We ran HISS on the (10-10) K2UF6 surface [P-62m] (d_slab = 5.7 Å) and found that its highest spin moment of any atom is 1.701 μ_B. When Cd3ZnTe2Se2 [C2] is calculated with HSE06 hybrid DFT (remark: doubtful: it includes the strain energy of another functional's geometry), the alloy formation enthalpy from the I-42m parent compounds Cd3ZnTe4 and Cd3ZnSe4 is 9.075 meV atom⁻¹. When a neutral Zr antisite on the Zn site in MgZrRhZn [F-43m] (32-atom cell, chemical potentials of the pure elements) is calculated with PET-OMat-S (machine-learned potential), the defect formation energy is 0.93 eV. We ran r2SCAN meta-GGA on the (11-20) AlGaN2 surface [P3m1] (d_slab = 4.7 Å) and found that its VBM depth below vacuum is 5.62 eV. We ran PET-OMAD-S (machine-learned potential) on CuAgSnS2Se [P21] and found that its polycrystalline transverse sound velocity is 1.788 km s⁻¹ and its Debye characteristic temperature from elastic data is 212.8 K. We ran mBEEF on a substitutional Sn impurity at the P site (site 1 of 2) in CaP [P-62m] (1-in-18 replacement) (remark: doubtful: it includes the strain energy of another functional's geometry) and found that its substitutional energy is 2.40 eV. When the (010) AlSb surface [Cm] (d_slab = 6.4 Å) is calculated with WC (remark: doubtful: it includes the strain energy of another functional's geometry), the surface energy is 0.47 J m⁻². When the (11-20) CoPt2Ni3 surface [P3m1] (d_slab = 5.3 Å) is calculated with DFT (PBEsol), the surface energy is 2.37 J m⁻².